Calculated properties

Formula	Symmetry	System	Functional	Result
Ca₄Ir	Pm-3m, #221	Vac_Ca⁰ center (12-fold site), 40-atom supercell	DFT-PBEsol	electronic density of states near the Fermi level (within about 0.4 eV) 0.655 states/eV per atom
Ti6AuAs2	P31m	neutral Ti-on-As antisite, 27-atom cell	DFT-HSE06	electronic density of states near the Fermi level (within about 0.4 eV) 0.617 states/eV per atom
YbFe₄Ge₂	P4₂/mnm, #136	(100) surface plane, thickness t = 10.6 Å	DFT-PBEsol	specific surface energy 1.9 J m-2
MgScSe₂	P-3m1, #164	Seᵢ⁰ center, 36-atom supercell	OFR2	electronic density of states near the Fermi level (within about 0.4 eV) 0.275 states/eV per atom